Calculated properties

[r2SCAN meta-GGA] Ta3NiB3 (Cmcm, no. 63): rigidity modulus = 209 GPa, E-modulus = 506 GPa
[r2SCAN meta-GGA] Co2Sc2O3S2 (Imm2, no. 44): rigidity modulus = 51 GPa, E-modulus = 135 GPa
[DFT (PBEsol)] Ti3NbAl2 (P-3m1, no. 164): rigidity modulus = 64 GPa, E-modulus = 165 GPa
[r²SCAN+U] Sr2CeTaO6 (C2/m, no. 12): rigidity modulus = 53 GPa, E-modulus = 141 GPa
[r²SCAN+rVV10] yttrium fluoride (YF3) (Pm-3m, no. 221): rigidity modulus = 30 GPa, E-modulus = 80 GPa
[r2SCAN meta-GGA] corundum-type titanium(III) oxide: rigidity modulus = 97 GPa, E-modulus = 255 GPa [measured: shear modulus 94.5 GPa]
[r2SCAN meta-GGA] Hf3ZrN (C2/m, no. 12): rigidity modulus = 79 GPa, E-modulus = 198 GPa
[r2SCAN meta-GGA] TiRh2Cu (P4/mmm, no. 123): rigidity modulus = 90 GPa, E-modulus = 237 GPa
[r²SCAN+rVV10] SrAgTeF (P4/nmm, no. 129): rigidity modulus = 25 GPa, E-modulus = 64 GPa
[r²SCAN+rVV10] BiInO2 (P63/mmc, no. 194): rigidity modulus = 42 GPa, E-modulus = 113 GPa
[r2SCAN meta-GGA] Li3SrCuN2 (Imma, no. 74): rigidity modulus = 37 GPa, E-modulus = 94 GPa
[r²SCAN+rVV10] BiSbTeSe2 (R3m, no. 160): rigidity modulus = 21 GPa, E-modulus = 51 GPa
[r2SCAN meta-GGA] TiFeCoGe (F-43m, no. 216): rigidity modulus = 108 GPa, E-modulus = 270 GPa
[DFT (PBEsol)] Ti3SnN (P4/mmm, no. 123): rigidity modulus = 26 GPa, E-modulus = 75 GPa
[r2SCAN meta-GGA] perovskite Ti3AlN: rigidity modulus = 30 GPa, E-modulus = 85 GPa
[r2SCAN meta-GGA] aluminum selenide (Al2Se3) (Cc, no. 9): rigidity modulus = 22.8 GPa, E-modulus = 55.7 GPa
[r²SCAN+rVV10] Mg3Al2Se6 (R3, no. 146): rigidity modulus = 17 GPa, E-modulus = 45 GPa
[r²SCAN+rVV10] LiClO4·3H2O (P63mc, no. 186): rigidity modulus = 15 GPa, E-modulus = 37 GPa
[r²SCAN+U] strontium metavanadate (SrV2O6) (Pnma, no. 62): rigidity modulus = 46 GPa, E-modulus = 116 GPa
[r²SCAN+rVV10] MgCd2S3 (Cmc21, no. 36): rigidity modulus = 17 GPa, E-modulus = 47 GPa
[r²SCAN+rVV10] stannite Cu2HgSiTe4 (I-42m, no. 121): rigidity modulus = 24 GPa, E-modulus = 63 GPa
[r²SCAN+U] HfV2O6 (Pbcn, no. 60): rigidity modulus = 94 GPa, E-modulus = 241 GPa
[r2SCAN meta-GGA] Hf3Ni7 (P-1, no. 2): rigidity modulus = 56 GPa, E-modulus = 153 GPa
[r2SCAN meta-GGA] CaSb4Te7 (P-3m1, no. 164): rigidity modulus = 15 GPa, E-modulus = 37 GPa